ordered ReSe₀.₅Te₁.₅ (space group P1̄), neutral interstitial rhenium, 36 atoms per supercell by DD-RSH-CAM (remark: doubtful: a hybrid seldom loses a moment, so this one has probably kept a false state from its start) → computed E<sub>gap</sub> (HOMO-LUMO) 0.000 eV, net spin magnetization integrated over the cell 0.000 μ_B, largest atomic spin magnetic moment 0.112 μ_B
trigonal TiSnS<sub>3</sub>Se (space group P3m1) by vdW-DF-cx → computed E<sub>gap</sub> (HOMO-LUMO) 0.046 eV
PrZnSbO (space group P4/nmm) by PBEsol → computed E<sub>gap</sub> (HOMO-LUMO) 0.000 eV
trigonal gallium bismuth selenide Ga<sub>8</sub>BiSe<sub>7</sub> (space group P-3m1), middle pair by r²SCAN+D3(BJ)-ATM → computed E<sub>gap</sub> (HOMO-LUMO) 0.000 eV